Computed values

α-cristobalite SiO2(101) with 4.9 single silanols per nm², band of the symmetric C-H stretch of CH3 bonded to C (one mode per cell) at the reacting site after the step O-H* + Ru(EtCp)(dmpd) → O-Ru(EtCp)* + Hdmpd (dmpd = 2,4-dimethylpentadienyl), 1.6 nm² cell by PBEsol (remark: such values missed their lab check in r2SCAN+rVV10; the product may have lower forms) -> harmonic frequency 2954 cm-1
amorphous InGaZnO4, Zn atom (with a share of the trapped electrons; neighbours O at 2.03, 2.04, 2.09 and 2.26 Å; nearest metal In at 2.64 Å; 1.91 Å from the defect) at an O vacancy (charge 0; the missing O was bonded to 1 In, 1 Ga and 2 Zn; nearest metals In at 1.7 Å, Zn at 1.9 Å, Zn at 2.1 Å, Ga at 2.6 Å and In at 3.3 Å) by HSE06 ΔSCF on r2SCAN geometries (remark: not checked against measurements; a learned potential made the glass) -> Zn 2p BE shift vs. mean Zn BE of the defect-free film -0.25 eV
antipolar orthorhombic (Pbca) ZrO2 with La on 12.5% of the cation sites and compensating vacancies on 3.12% of the O sites, with the dopants filling adjacent cation planes in turn, normal to the polar phase's b axis, Zr28La4O62 supercell, cell shape and volume relaxed to zero stress by r2SCAN+rVV10 (remark: not checked against measurements) -> shortest pseudocubic lattice parameter 5.121 Å, intermediate-length cell edge in the pseudocubic setting 5.164 Å, long-axis lattice parameter of the pseudocubic cell 5.296 Å
bare C54-phase TiSi2(001), reaction AcOH → C2H3O2* + H* (by C-H scission; AcOH = acetic acid), in-plane cell area 1.57 nm² by rev-vdW-DF2//r2SCAN+rVV10 (remark: r2SCAN+rVV10 missed its lab check on barriers; includes a rearrangement of the surface; the slab has a lower form) -> Ea from the adsorbed state 1.65 eV
gaseous Fe(CO)3(OH2)⁻, doublet, in loosely held pieces, anion of: aquatricarbonyliron by ωB97X-D3(BJ) (remark: a ground state's spin is unsure) -> minimum Fe-C distance 1.781 Å
the aqueous oxidation of the Ge-Ge bond of GeH(GeH3)2-GeH3 (a cluster model of germanium) by H2O2, 3 further explicit waters, etchant at 1 mol/L, one-step oxidation by ωB97M-V/SMD//B3LYP-D4 (remark: this method missed its lab check; the change with temperature is unreliable; B3LYP-D4 and ωB97M-V disagree, so the saddle may be misplaced; probably too high, as this functional overestimates saddles with a long O-O bond; ωB97M-V's barriers for Ge and SiGe are far above those from measured etch rates) -> Gibbs energy of activation at 80 °C taken as the largest increase from the reactants or any preceding minimum 188.7 kJ mol⁻¹, log10 k (Eyring, per bond, k in s⁻¹, 80 °C, 1 M etchant) -15.0
reaction Ni(CH3N(CH3)CHCH(CH3)O)(dmap)* → Ni(dmap)* + CH3N(CH3)CHCH(CH3)O* on Ni/Si-terminated NiSi(111), dmap: 1-dimethylamino-2-propoxide by rev-vdW-DF2 (remark: this method puts whole depositions too far uphill) -> reaction energy E_rxn, non-interacting separate adsorbates -1.82 eV
clean TiN(100) surface, intact adsorbed 3-hexyne, surface coverage 0.86 nm⁻² by r2SCAN on r2SCAN+rVV10 geometries (remark: a bond of the surface opens) -> work function after adsorption 2.91 eV
HfZrO4 in Pc, #7, point defect Co_Hf, total spin moment of 3 μB in the -2 charge state and 2 μB in the -3 charge state by HISS (remark: a lower electronic state was found; the host also self-traps holes; such values missed their lab check) -> vertical transition energy for radiative hole capture, initial charge state -3 4.99 eV
one Cu atom on free-standing pristine monolayer h-BN, at 4% biaxial tension, where it lands, in a periodic sheet of 72 atoms by HSE06+rVV10 on r2SCAN+rVV10 geometries -> top filled electronic level, measured from the vacuum level on the side where the atom sits -4.15 eV, ε_LUMO relative to E_vac on the atom's side -2.29 eV
gaseous FeCp(NH2), name: amido(cyclopentadienyl)iron by B2GP-PLYP-D3(BJ)//ωB97X-D3(BJ) (remark: not checked against measurements) -> vertical IE 7.75 eV
wet-etch reaction in which aqueous OH⁻ breaks the Si-Si bond of silicon modeled as a SiH2(OH)-SiH2OH cluster, explicit solvation by 3 further H2O, 1 mol dm⁻³ etchant, by an associative mechanism by r2SCAN-D4/SMD//B3LYP-D4 (remark: this method missed its lab check) -> reactant-complex free energy at 25 °C, referenced to the free reactants -26.9 kJ mol⁻¹, ΔG at 25 °C from the separated reactants to the first transition state (Si–O bond formation with hydrogen transfer) 12.2 kJ mol⁻¹, Gibbs free energy of the first intermediate (adduct) relative to the separated reactants at 25 °C 8.9 kJ mol⁻¹, Gibbs free energy of TS2 (Si–Si bond cleavage) relative to the separated reactants at 25 °C 32.9 kJ mol⁻¹, ΔG of the second intermediate vs. separated reactants (bond broken, new group bound to the center, 25 °C) -1.4 kJ mol⁻¹, G(TS3, H transfer) − G(isolated reactants) at 25 °C -5.4 kJ mol⁻¹
ion-pair production in the gas phase (e + CFCl2Br → CFCl2⁺ + Br⁻ + e) by r2SCAN-D4//ωB97X-D3(BJ) (remark: not checked against measurements) -> thermochemical onset at 0 K 7.29 eV
O dangling bond with two Al back bonds close to the interface of amorphous Al2O3 on monolayer MoS2, within non-crystalline Al2O3, 1.7 Å from interface no. 1 by HSE06+D3(BJ) (remark: one site in one model; the glass itself may hold the carrier; this method missed its lab check) -> 0/-1 transition energy above the valence-band top of single-layer MoS2 0.14 eV, transition level below conduction band of monolayer MoS2 (0/-1) 1.98 eV, Fermi level above the amorphous Al2O3 VBM at which charge states 0 and -1 have equal formation energy 0.76 eV, CTL (0/-1) depth below the a-Al2O3 CBM 4.68 eV
Sn substituting for Ga, with H added, near the a-Al2O3/a-InGaZnO4 interface, within non-crystalline InGaZnO4, 0.6 Å from interface no. 1 by TASK (remark: one site in one model; shallow levels aren't counted; includes a wider rearrangement of the stack) -> thermodynamically stable charge state with EF at the valence band maximum of amorphous InGaZnO4 2 e, thermodynamically stable charge state for EF at the a-InGaZnO4 CBM 0.00 e
a-In–Ga–Zn–O with cation ratio In:Ga:Zn = 2:1:1, O atom (bonded to 3 In and 1 Ga; 3.39 Å from the defect) at interstitial H (charge +1; as a hydroxyl; nearest metals In at 2.6 Å, Ga at 2.6 Å, In at 2.6 Å, Ga at 2.6 Å and In at 2.9 Å) by r2SCAN (remark: not checked against measurements; a learned potential made the glass; includes a lasting rearrangement of the glass; without the cell's charged background, about 0.2 eV higher per unit of positive charge; with the core hole its sign may differ) -> ΔEB(O 1s, initial state) with respect to the pristine-film O average -0.06 eV, initial-state O 1s core-level binding energy shift relative to the same atom in the defect-free structure 0.09 eV